ordered CdSn0.5Ge0.5As2 (space group No. 82), nickel interstitial | the study of a defect (r2SCAN+rVV10, against HSE06's band edges) | defect formation energy E_f (EF at midgap, most favorable chemical potentials) 1.75 eV | formation energy of the interstitial with the Fermi level at midgap, referenced to the pure element 1.22 eV
ordered GaSb0.75As0.25 (space group No. 215), selenium interstitial | the study of a defect (r2SCAN+rVV10, against HSE06's band edges) | defect formation energy E_f (EF at midgap, most favorable chemical potentials) 2.28 eV
ordered W0.25Mo0.75Se2 (space group No. 187), vanadium substitutional on tungsten | the study of a defect (r2SCAN+rVV10, against HSE06's band edges) | defect formation energy E_f (EF at midgap, most favorable chemical potentials) -0.06 eV
In2AlN3 (space group No. 36), beryllium substitutional on aluminum | the study of a defect (r2SCAN, against HSE06's band edges) | defect formation energy E_f (EF at midgap, most favorable chemical potentials) 2.13 eV